{"compound": "GST124 (GeSb2Te4)", "space_group": "No. 160", "method": "TPSS", "remark": "doubtful: it includes the strain energy of another functional's geometry", "formation energy [eV/atom]": -0.1, "observed": "GeSb2Te4 (phase not stated): formation enthalpy = -92 kJ/mol, or -0.136 eV/atom"}
{"compound": "WNbSSe3", "system": "sheet", "method": "PET-OMat-S (machine-learned potential)", "formation energy [eV/atom]": -0.8}
{"compound": "La2F3Br3", "space_group": "No. 174", "method": "PBEsol", "formation energy [eV/atom]": -3.1}
{"compound": "ZnSiPAs", "space_group": "No. 160", "method": "PET-MAD-S 1.6 (machine-learned potential)", "formation energy [eV/atom]": -0.2}
{"compound": "PbSi5C6", "space_group": "No. 8", "method": "PET-OMAD-S+D3(BJ) (machine-learned potential)", "formation energy [eV/atom]": 0.1}
{"compound": "HfZr2GeO8", "space_group": "No. 25", "method": "r²SCAN", "remark": "doubtful: it includes the strain energy of another functional's geometry", "formation energy [eV/atom]": -3.1}
{"compound": "Ba2ZrTiO6", "space_group": "Fm-3m", "system": "started as R3m", "method": "MACE-MPA-0+D3(BJ) (machine-learned potential)", "formation energy [eV/atom]": -3.4}
{"compound": "Cd4MgSe2Te3", "space_group": "Imm2", "method": "PBEsol", "formation energy [eV/atom]": -0.5}
{"compound": "Ni-Ag compound NiAg", "space_group": "No. 187", "method": "LDA", "remark": "doubtful: it includes the strain energy of another functional's geometry", "formation energy [eV/atom]": 0.3}
{"compound": "yttrium tantalum niobium oxide Y2TaNbO8", "space_group": "No. 5", "method": "RPBE", "remark": "doubtful: it includes the strain energy of another functional's geometry", "formation energy [eV/atom]": -3.1}
{"compound": "zinc magnesium nitride Zn3Mg3N4", "space_group": "No. 10", "method": "PET-OMat-S (machine-learned potential)", "formation energy [eV/atom]": -0.3}
{"compound": "La-Ir compound LaIr2", "space_group": "No. 227", "method": "MACE-MPA-0 (machine-learned potential)", "formation energy [eV/atom]": -0.7}
{"compound": "W-Ta-Fe compound W3TaFe8", "space_group": "No. 156", "method": "PBE", "remark": "doubtful", "formation energy [eV/atom]": -0.1}
{"compound": "Hg6S2Se3Te", "space_group": "No. 156", "method": "r²SCAN", "formation energy [eV/atom]": -0.2}
{"compound": "BaCd2CSe", "space_group": "No. 156", "method": "PBE", "formation energy [eV/atom]": -0.1}
{"compound": "hafnium zirconium titanium sulfide HfZrTiS6", "space_group": "No. 156", "method": "r²SCAN", "remark": "doubtful: it includes the strain energy of another functional's geometry", "formation energy [eV/atom]": -1.3}
{"compound": "Ti-Ru-Rh-Al compound Ti2Ru3RhAl2", "space_group": "No. 123", "method": "r²SCAN", "formation energy [eV/atom]": -0.9}
{"compound": "tantalum niobium nitride TaNb4N5", "space_group": "No. 187", "method": "revTPSS", "remark": "doubtful: it includes the strain energy of another functional's geometry", "formation energy [eV/atom]": -1.2}
{"compound": "La2CH", "space_group": "No. 166", "method": "PBEsol", "formation energy [eV/atom]": -0.3}
{"compound": "tantalum vanadium nitride TaVN2", "space_group": "No. 187", "method": "MS2", "remark": "doubtful: it includes the strain energy of another functional's geometry", "formation energy [eV/atom]": -1.2}
{"compound": "Sc4Se3S", "space_group": "No. 221", "method": "PET-OMat-S (machine-learned potential)", "formation energy [eV/atom]": -1.6}
{"compound": "ruthenium monosilicide (RuSi)", "space_group": "No. 225", "method": "PBEsol", "formation energy [eV/atom]": 0.0, "observed": "RuSi (phase not stated): formation enthalpy = -67 kJ/mol (298 K)"}
{"compound": "Li2Zn", "space_group": "R3m", "method": "rev-vdW-DF2", "formation energy [eV/atom]": 0.0}
{"compound": "titanium niobium nitride TiNbN2", "space_group": "No. 123", "method": "PET-OMat-S (machine-learned potential)", "formation energy [eV/atom]": -1.3}
{"compound": "Ta-Cu-Al compound Ta2CuAl", "space_group": "No. 47", "method": "PBE", "formation energy [eV/atom]": -0.1}
{"compound": "chromium platinum arsenide CrPtAs", "space_group": "No. 189", "method": "AM05", "remark": "doubtful: it includes the strain energy of another functional's geometry", "formation energy [eV/atom]": -0.1}
{"compound": "NbSnS2Se2", "space_group": "No. 156", "method": "PBE", "remark": "doubtful: it includes the strain energy of another functional's geometry", "formation energy [eV/atom]": -0.6}
{"compound": "Mn-Ga-Sn compound Mn6GaSn", "space_group": "No. 187", "method": "revPBE", "remark": "doubtful: it includes the strain energy of another functional's geometry", "formation energy [eV/atom]": 0.1}
{"compound": "Sr3O2Te", "space_group": "No. 164", "method": "MACE-MPA-0+D3(BJ) (machine-learned potential)", "formation energy [eV/atom]": -2.4}
{"compound": "Zn3In2Si3N8", "space_group": "No. 6", "method": "PET-OMAD-S (machine-learned potential)", "formation energy [eV/atom]": -0.5}
{"compound": "strontium lead zirconium oxide SrPbZr2O6", "space_group": "No. 121", "method": "PBEsol", "formation energy [eV/atom]": -3.0}
{"compound": "α-germanium selenide", "space_group": "No. 62", "method": "rev-vdW-DF2", "formation energy [eV/atom]": -0.2, "observed": "formation enthalpy = -50.3 kJ/mol (298.15 K)"}